Simulation summary

Formula  Symmetry  Theory  Remark  Energy relative to the P213 structure [meV/atom]
CoSi  P6_3/mmc, #194  SCAN  doubtful: it includes the strain energy of another functional's geometry  283.6
FeSi  Fm-3m, #225  DFT (LDA)  not the ground state; doubtful  807.1
fluorite-type SiO2  -  SevenNet-l3i5+D3(BJ) (machine-learned potential)  -  1143
RuSi  P6_3/mmc, #194  DFT (LDA)  doubtful: it includes the strain energy of another functional's geometry  264.8
RuGe  P63/mmc  PET-OMat-S (machine-learned potential)  -  511.5